Compound; Case; Method; Remark; 0→1 transition wavenumber (Morse oscillator estimate) [cm⁻¹]
hydroxyl-covered (0001) face of alpha-Al2O3 with 15.3 bridged OH groups/nm²; band of the O-H stretch of hydrogen-bonded OH bonded to two Al (one mode per cell) at the reacting site before the step O-MoF5* + H2O → O-MoF4(OH)* + HF (earlier: MoF6 binds at O-H and loses F as HF), slab model with a cell area of 1.4 nm²; r2SCAN+rVV10; "such values missed their lab check in r2SCAN+rVV10; rough for a hydrogen-bonded group"; 3627